First-principles data

According to HSE06 hybrid DFT, MgAlIn$_{2}$ (No. 119) (-3% biaxial strain in the (001) plane) has a wavenumber of the lowest-lying optical phonon at the Brillouin zone centre (negative if imaginary) of 84.42 1/cm.
According to r2SCAN+rVV10, Sn$_{2}$ScSbS$_{5}$ (No. 160) has an isotropic shear modulus μ (Hill approximation) of 16.21 GPa, a Hill-averaged Young's modulus of 41.10 GPa, an elastic stiffness c11 of 83.93 GPa, an elastic stiffness c12 of 29.28 GPa and an elastic stiffness c13 of 16.11 GPa.
At the r2SCAN meta-GGA level, Ti$_{3}$V$_{3}$C$_{2}$N$_{4}$ (No. 156) shows a formation enthalpy of -1.33 eV per atom.
According to PET-MAD-S 1.6 (machine-learned potential), Ti$_{2}$AgCu (No. 99) has an incompressibility of 118 GPa.
At the PET-OMAD-S (machine-learned potential) level, HfIrCuIn (No. 216) shows a V/N of 16.4 A^3/atom.
At the r2SCAN+rVV10 level, Cd$_{4}$SnTe$_{5}$ (No. 166) shows a V/N of 28.3 A^3/atom.
According to LDA (VWN), Sc$_{3}$PdN (No. 140) has a computed band gap of 0.00 eV.
According to MS2, Cs$_{2}$Ag$_{2}$TiTe$_{4}$ (No. 21) has a computed min. direct gap of 1.459 eV.
At the HSE06+D3(BJ) level, ZrPtS2Se2 (P-3m1) shows a wavenumber of the lowest-lying optical phonon at the Brillouin zone centre (negative if imaginary) of 37.55 1/cm.
At the DFT-LDA level, Ti2C (Cmcm) shows a formation enthalpy of -0.65 eV per atom.
At the GGA-PBEsol level, ScAgSn (No. 186) shows a N(E) within ~0.2 eV of E$_{F}$ of 0.241 states/eV per atom, a Drude ħω_p (rms average over x, y and z) of 2.067 eV, a Drude ħω_p (ab-plane component) of 2.307 eV, a product of resistivity and electron mean free path, averaged over directions of 52.36 10⁻¹⁶ Ω m², an in-plane ρ$_{0}$ × λ (⊥ c) of 43.41 10⁻¹⁶ Ω m² and an out-of-plane (c-axis) ρλ product of 89.03 10⁻¹⁶ Ω m².
According to GGA-PBEsol, ordered RbLiZn$_{0.5}$Cd$_{0.5}$Se$_{2}$ (No. 21) has a V/N of 24.8 A^3/atom.
According to GGA-PBEsol, CaNi2Zn2 (I4/mmm) has a V/N of 15.9 A^3/atom.
At the GGA-PBEsol level, Hf$_{3}$CN$_{2}$ (No. 71) shows a wavenumber of the lowest-lying optical phonon at the Brillouin zone centre (negative if imaginary) of 136.7 1/cm.
At the GGA-PBEsol level, Ga$_{2}$AlPAs$_{2}$ (No. 44) shows a formation enthalpy of -0.38 eV per atom.
At the rSCAN level, TiCoAl2 (P4/mmm) (remark: doubtful: it includes the strain energy of another functional's geometry) shows a formation enthalpy of -0.38 eV per atom.
According to HSE06 hybrid DFT, TaHfMo$_{2}$P$_{4}$ (No. 25) has a V/N of 15.4 A^3/atom.
According to r2SCAN meta-GGA, TiNbZn$_{6}$ (No. 123) has an ab-plane electron-phonon resistivity at 300 K of 22.24 μΩ-cm, a ρ$_{ph}$(300 K) along c of 28.37 μΩ-cm, a total EPC strength λ of 0.284 and a conduction-electron mean free path at 300 K of 6.670 nm.
At the HSE06 hybrid DFT level, Ba$_{4}$SrAu$_{2}$S$_{8}$ (No. 139) shows a computed band gap of 0.72 eV.
According to BLYP, Sc$_{2}$ZrZn (No. 123) has a N(E) within ~0.2 eV of E$_{F}$ of 1.131 states/eV per atom.
At the GGA-PBEsol level, InGa$_{4}$AlP$_{6}$ (No. 156) shows a wavenumber of the lowest-lying optical phonon at the Brillouin zone centre (negative if imaginary) of 43.16 1/cm.
At the r2SCAN meta-GGA level, Cs$_{3}$TlF$_{4}$ (No. 160) shows a V/N of 26.4 A^3/atom.
According to optB88-vdW, CsIrTe$_{2}$ (No. 194) (remark: without LO-TO splitting) has a highest phonon wavenumber at q = 0 (without LO–TO splitting) of 167 1/cm.
According to PET-OMat-S (machine-learned potential), HfIr2Cu (I4/mmm) has an incompressibility of 210 GPa.